Simulation summary

When ZnGeP2 (I-42d) is measured, the band gap is 2.2 eV (chalcopyrite, 298 K). DFT-HSE06 gives chalcopyrite ZnGeP2 (space group I-42d) a calculated largest spacing between adjacent energy levels near the Fermi level of 1.936 eV and a calculated electronic gap between occupied and empty levels of 1.936 eV.
r²SCAN+rVV10 predicts that the (1 0 0) surface of Zr<sub>3</sub>CoSi<sub>2</sub> (space group Pnma) (t<sub>film</sub> = 10.5 Å) has a density of states N(E) averaged over approximately E<sub>F</sub> ± 0.2 eV of 0.623 states/eV per atom.
DFT-PBEsol predicts that Ba replacing Y in hexagonal YH<sub>3</sub>O<sub>3</sub> (space group P6<sub>3</sub>/m) (on 1 of 4 sublattice sites) (remark: doubtful: the moment doesn't fit the electron count, so bands are partly filled on this k-mesh) has a total magnetic moment per cell of 0.709 Bohr magnetons and a largest on-site spin moment of 0.029 Bohr magnetons.
DFT-HSE06 predicts that Mn replacing Cu in Ni<sub>2</sub>CuAl<sub>3</sub> (space group P4/mmm) (on 1 of 4 sublattice sites) has a density of states N(E) averaged over approximately E<sub>F</sub> ± 0.4 eV of 0.225 states/eV per atom, a degree of spin polarisation around E<sub>F</sub> of -5.77 % and a largest on-site spin moment of 3.907 Bohr magnetons.
PET-OMat-S (machine-learned potential) gives Pt2AgB (space group P21/m) (remark: without LO-TO splitting) a top zone-centre optical mode of 576 cm-1.
HISS predicts that a neutral Gd-on-Cu antisite in GdCu2O4 (space group I41/a) (28-atom cell) has a total magnetic moment per cell of 39 Bohr magnetons and a largest on-site spin moment of 6.941 Bohr magnetons.
r²SCAN+D3(BJ) predicts that a two-dimensional (2D) nanosheet of HfPt<sub>2</sub>S<sub>6</sub> (space group R-3) (1-layer slab) has a calculated E<sub>g</sub> of 1.80 eV.
DFT-HSE06 gives Ga replacing Al (5-fold site) in Ba<sub>2</sub>In<sub>5</sub>Al<sub>3</sub> (space group C222) (on 1 of 9 sublattice sites) a substitution energy E<sub>sub</sub> of -0.24 eV.
DFT-PBEsol gives a neutral vacancy on the Cu sublattice in Ni<sub>2</sub>CuIn (space group I-4m2) (supercell size: 32 atoms, reference: pure elements) an energy of formation of 0.71 eV.
DFT (LDA) gives the (1 0 0) surface of Ti<sub>4</sub>CO<sub>5</sub> (space group C2/m) (t<sub>film</sub> = 18.3 Å) a surface energy γ of 0.96 J/m^2.
DFT-PBEsol gives Ni replacing Fe in CuFeCl<sub>3</sub>Br (space group P1) (on 1 of 4 sublattice sites) a total magnetic moment per cell of 2 Bohr magnetons and a largest on-site spin moment of 3.554 Bohr magnetons.
DFT-r2SCAN predicts that Cd replacing Ag (3-fold site) in Ag<sub>4</sub>TeO<sub>4</sub>S (space group P2<sub>1</sub>3) (on 1 of 16 sublattice sites) has a lattice parameter a of 8.782 Å, a mean dopant–neighbour distance over the 3 closest atoms of 2.279 Å and a relative variation of the volume per atom of 1.440 %.
DFT-PBEsol gives the (11-20) surface of Mg<sub>2</sub>Zn<sub>3</sub>S<sub>2</sub>Te<sub>3</sub> (space group R3m) (t<sub>film</sub> = 4.2 Å) a conduction band minimum below the vacuum level of 3.12 eV.
DFT (LDA) gives the (0 1 0) surface of Pb<sub>2</sub>HgS<sub>3</sub> (space group C2/m) (t<sub>film</sub> = 14.8 Å) (remark: doubtful: it includes the strain energy of another functional's geometry) a surface energy γ of 0.29 J/m^2.
WC gives a neutral Ta vacancy in Ta2Mo3 (space group R-3m) (35-atom cell) a density of states N(E) averaged over approximately E<sub>F</sub> ± 0.4 eV of 0.655 states/eV per atom.
DFT-r2SCAN predicts that a neutral Pd-on-Fe antisite in Fe4Pt3Pd (space group P4/mmm) (32-atom cell, from the pure elements) has an energy of formation of 0.24 eV.
DFT-PBEsol gives the (11-20) surface of Ru<sub>3</sub>Rh<sub>3</sub>Co<sub>2</sub> (space group R-3m) (t<sub>film</sub> = 6.6 Å) a net magnetic moment μ of 0.47 μ_B/atom.
DFT-HSE06 predicts that the (0 1 0) surface of TcP<sub>3</sub> (space group Pnma) (t<sub>film</sub> = 4.6 Å) (remark: doubtful: it includes the strain energy of another functional's geometry) has a surface energy γ of 1.62 J/m^2.
optB86b-vdW gives a two-dimensional (2D) nanosheet of CrMnSe<sub>4</sub> (space group P2/m) (2L) a net magnetic moment μ of 0.85 μ_B/atom.
DFT-HSE06 predicts that the (1 0 0) surface of NiCu<sub>2</sub>Al (space group I4/mmm) (t<sub>film</sub> = 3.5 Å) (remark: doubtful: it includes the strain energy of another functional's geometry) has a surface energy γ of 1.78 J/m^2.
DFT-HSE06 predicts that the (0 0 1) surface of Ti<sub>2</sub>AlO<sub>5</sub> (space group Cmcm) (t<sub>film</sub> = 9.7 Å) (remark: doubtful) has a calculated minimum vertical band gap of 0.406 eV.
In experiments on SbTaO4 (phase not stated), the band gap is 3.7 eV (powder). HSEsol gives SbTaO<sub>4</sub> (space group Cmc2<sub>1</sub>) a calculated E<sub>g</sub> of 3.73 eV.
DFT-HSE06 predicts that the (11-20) surface of Hf4C2SbAs (space group P-6m2) (6.7 Å film) has a density of states N(E) averaged over approximately E<sub>F</sub> ± 0.2 eV of 0.414 states/eV per atom.
MACE-MPA-0 (machine-learned potential) gives a neutral In-on-Al antisite in InGa<sub>2</sub>AlSb<sub>4</sub> (space group I-42m) (supercell size: 32 atoms, reference: pure elements) an energy of formation of 0.24 eV.